{"compound": "CuTe₂Tm", "space_group": "P3m1", "method": "DD-r2SCANH", "remark": "4f levels left out", "minimum direct energy gap less the fundamental gap with the dielectric-dependent hybrid DD-r²SCANH [eV]": 0.91}
{"compound": "ferroelectric orthorhombic HfO₂", "method": "DD-r2SCANH with spin-orbit coupling", "minimum direct energy gap less the fundamental gap with the dielectric-dependent hybrid DD-r²SCANH [eV]": 0.28}
{"compound": "AlCu₂InSSe₃", "space_group": "P1", "method": "DD-r2SCANH with spin-orbit coupling", "minimum direct energy gap less the fundamental gap with the dielectric-dependent hybrid DD-r²SCANH [eV]": 0.00}
{"compound": "Zn2PN3", "space_group": "Cmc21", "method": "DD-r2SCANH with spin-orbit coupling", "minimum direct energy gap less the fundamental gap with the dielectric-dependent hybrid DD-r²SCANH [eV]": 0.80}
{"compound": "Br₅InSn₂", "space_group": "I4/mcm", "method": "DD-r2SCANH with spin-orbit coupling", "minimum direct energy gap less the fundamental gap with the dielectric-dependent hybrid DD-r²SCANH [eV]": 0.10}
{"compound": "Cu₂MgS₂Se₂Si", "space_group": "C2", "method": "DD-r2SCANH with spin-orbit coupling", "minimum direct energy gap less the fundamental gap with the dielectric-dependent hybrid DD-r²SCANH [eV]": 0.00}
{"compound": "Hf₃Lu₄O₁₂", "space_group": "P-1", "method": "DD-r2SCANH with spin-orbit coupling", "minimum direct energy gap less the fundamental gap with the dielectric-dependent hybrid DD-r²SCANH [eV]": 0.00}
{"compound": "AgBC₄N₄", "space_group": "P-43m", "method": "DD-r2SCANH with spin-orbit coupling", "minimum direct energy gap less the fundamental gap with the dielectric-dependent hybrid DD-r²SCANH [eV]": 0.09}
{"compound": "AlSb", "space_group": "F-43m", "method": "DD-r2SCANH with spin-orbit coupling", "minimum direct energy gap less the fundamental gap with the dielectric-dependent hybrid DD-r²SCANH [eV]": 0.56}
{"compound": "BaZnAsH", "space_group": "P4/nmm", "method": "DD-r2SCANH with spin-orbit coupling", "minimum direct energy gap less the fundamental gap with the dielectric-dependent hybrid DD-r²SCANH [eV]": 0.01}
{"compound": "AlCuMg₂Se₄", "space_group": "I-42m", "method": "DD-r2SCANH with spin-orbit coupling", "minimum direct energy gap less the fundamental gap with the dielectric-dependent hybrid DD-r²SCANH [eV]": 0.00}
{"compound": "tetragonal Bi₂Nb₂O₉Sr", "method": "DD-r2SCANH with spin-orbit coupling", "minimum direct energy gap less the fundamental gap with the dielectric-dependent hybrid DD-r²SCANH [eV]": 0.47}
{"compound": "phoenicochroite (CrO₅Pb₂)", "method": "DD-r2SCANH with spin-orbit coupling", "minimum direct energy gap less the fundamental gap with the dielectric-dependent hybrid DD-r²SCANH [eV]": 0.35}
{"compound": "Ag4(SeO4)Te", "space_group": "P213", "method": "DD-r2SCANH with spin-orbit coupling", "minimum direct energy gap less the fundamental gap with the dielectric-dependent hybrid DD-r²SCANH [eV]": 0.06}
{"compound": "AgAlCdTe₃", "space_group": "Cm", "method": "DD-r2SCANH with spin-orbit coupling", "minimum direct energy gap less the fundamental gap with the dielectric-dependent hybrid DD-r²SCANH [eV]": 0.00}
{"compound": "Ag2HfTe3", "space_group": "C2/m", "method": "DD-r2SCANH with spin-orbit coupling", "minimum direct energy gap less the fundamental gap with the dielectric-dependent hybrid DD-r²SCANH [eV]": 0.13}